Computed values

[EAM (force field)] WPt2Cu (space group P4/mmm): polycrystalline shear modulus in the Voigt-Reuss-Hill approximation = 47.88 GPa, Young's modulus (Voigt–Reuss–Hill average) = 132.4 GPa, C11 = 291.2 GPa, C12 = 104.3 GPa, C13 = 170.7 GPa, C33 = 216.4 GPa
[TM] lead telluride (space group P6₃/mmc), (112̄0) plane strained biaxially by -1.2%: E_strain = 1.779 meV/atom, half-trace of the in-plane stress tensor (compression negative) = -0.666 GPa
[r2SCAN+rVV10] ordered W₀.₇₅Mo₀.₂₅Se₂ (space group P6̄m2), (0001) plane strained biaxially by -1.2%: E_strain = 4.505 meV/atom, half-trace of the in-plane stress tensor (compression negative) = -2.967 GPa
[LDA] TaPd₂Ni (space group P4/mmm), (001) plane strained biaxially by -1.2%: net spin moment = 0.00 μB/atom
[r²SCAN] YAuO₂ (space group R3̄m) (remark: doubtful): harmonic mean of the directional hole effective masses = 0.589 m_e
[vdW-DF-cx] LuBrI₂ (space group P2₁/m) (remark: doubtful: it relaxed to a cell whose proportions differ from the given one's by over 8%): harmonic mean of the directional hole effective masses = 1.043 m_e
[SevenNet-0 (machine-learned potential)] LaRu2GeP (space group I4mm), +2% biaxial strain in the (001) plane: E_strain = 8.578 meV/atom, half-trace of the in-plane stress tensor (compression negative) = 3.596 GPa
[HSE] Zr₂PdIn (space group P4/mmm): average DOS within approximately ±0.2 eV of the Fermi level = 0.629 states/eV per atom, mean magnitude of the group velocity on the Fermi surface = 4.431 10⁵ m/s
[BEEF-vdW] RhAl₂ (space group Cmcm): volume = 14.4 Å³ per atom
[r²SCAN] Ti₂VSi₃ (space group Amm2), at 4 GPa: lattice parameter a = 3.541 Å, unit cell dimension b = 3.716 Å, unit-cell edge length c = 12.32 Å, volumetric mass density = 4.730 g/cm³, ⟨dNN⟩ = 2.571 Å, shortest Ti nearest-neighbour distance = 2.567 Å
[PBEsol+D3(BJ)] ordered HgSe₀.₂Te₀.₈ (space group Imm2), cell parameters taken from Cd₅SeTe₄: calculated E_gap = 0.00 eV
[r2SCAN+D3(BJ)] Y₂SSe₂ (space group R3̄m): formation enthalpy = -2.21 eV/atom
[PBE0] BaSrHgP₂ (space group Cmc2₁): lowest zone-center optical phonon frequency (negative if imaginary) = 50.26 cm^-1
[PET-MAD-S 1.6 (machine-learned potential)] Al₂Se₅ (space group I4/m): polycrystalline shear modulus in the Voigt-Reuss-Hill approximation = 22.51 GPa, Young's modulus (Voigt–Reuss–Hill average) = 52.00 GPa, C11 = 54.53 GPa, C12 = -7.46 GPa, C13 = 16.53 GPa, C33 = 86.00 GPa
[GGA-PBEsol] CuCdAlS3 (space group Cm): volume = 20.0 Å³ per atom
[GGA-PBEsol] CdHfN2 (space group R-3m): calculated Eg^dir = 2.200 eV